Formula	System	Theory	Pt–H internuclear separation for the new bond in the first-listed product [Å]	Mayer bond order of the first product's new platinum–hydrogen bond	Hirshfeld charge of Pt in the first product [e]	Length of the newly formed Si–C bond in the second product [Å]	BO_Mayer(Si–C) of the new bond in product 2	Hirshfeld charge of the silicon atom in the second product [e]
gas-phase ligand exchange PtH2(MeCp)(CH3) + SiH4 → PtH3(MeCp) + SiH3CH3	-	ωB97X-D3(BJ)	1.55	0.88	0.25	1.87	1.10	0.31
gas-phase exchange Pt(CH3)2(cod) + SiH(CH3)3 = PtH(CH3)(cod) + Si(CH3)4	cod: 1,5-cyclooctadiene	ωB97X-D3(BJ)	1.59	0.92	0.27	1.88	1.12	0.39